Calculated properties

* SiH3-SiH3 silicon cluster model with its Si-Si bond oxidized by H2O2 in aqueous solution, 2 further explicit waters, etchant at 1 mol/L, multistep oxidation: PBE0-D3(BJ)/SMD//B3LYP-D4 (remark: this method missed its lab check; the change with temperature is unreliable) log10 of the Eyring rate per bond in s⁻¹ (80 °C, 1 mol/L of etchant) -6.2